Computed values

PBEsol gives CdZnSn2O6 (space group R3) ((10-10)-plane biaxial strain: -2.25%, cell clamped out of plane) a mean in-plane stress (negative in compression) of -8.104 GPa.
RPBE predicts that MgZnO2 (space group P3m1) has an E_form of -2.0 eV per atom.
PBE predicts that SrNi3Tl3 (space group Pmmn) has an E_form of 0.0 eV per atom.
PET-OMAD-S (machine-learned potential) gives NiCu2Zn (space group P4/mmm) (uniaxial [001] strain of -1.5%) a lowest zone-center optical phonon frequency (negative if imaginary) of 169.4 1/cm.
vdW-DF gives AlCo2Ni (space group P2_1/m) (remark: doubtful: it includes the strain energy of another functional's geometry) an E_form of -0.2 eV per atom.
PBEsol gives SnSi9 (space group I-4m2) a second-order elastic constant C33 of 141.6 GPa and a second-order elastic constant C44 of 65.20 GPa.
HSE06 gives NaF (space group F-43m) a calculated band gap of 7.9 eV. Measurements on NaF (Fm-3m) find a band gap of 11.5 eV (approximate value).
WC predicts that FePtNi (space group P3m1) (biaxially strained by -1% in the (0001) plane) has a net spin moment of 1.2 μB per atom.
PET-OMat-S (machine-learned potential) gives TiTa3Mo4 (space group Cmm2) (biaxially strained by -0.5% in the (010) plane) an atomic volume of 17 A^3/atom.
PBE gives Y2InN3 (space group Immm) a K0 of 154 GPa.
Tersoff (force field) predicts that SiGe (space group P-6m2) (biaxially strained by -0.5% in the (10-10) plane) has an atomic volume of 21 A^3/atom.
r2SCAN predicts that LiNb2O5 (space group Cmmm) (uniaxial [010] strain of +2.25%) has a lattice parameter a of 4.028 Å, a length of lattice vector b of 12.56 Å, a c lattice constant of 3.900 Å, a mass density of 4.590 g cm⁻³, an average nearest-neighbor distance of 2.072 Å and a minimum first-shell coordination distance d_min of Li of 2.776 Å.
PBEsol predicts that CuInSiO4 (space group I2_12_12_1) has an atomic volume of 12 A^3/atom.
PBE gives ilmenite NaBiO3 a CBM effective mass of 0.35 mₑ.
PBEsol gives Mg2STe (space group P3m1) a mass density of 3.144 g cm⁻³, an average nearest-neighbor distance of 2.532 Å, a lattice parameter a of 4.278 Å, a c lattice constant of 6.939 Å and an average Mg-site bond length (4 nearest neighbors) of 2.624 Å.
AM05 gives TiCu (space group P-6m2) a calculated band gap of 0.0 eV.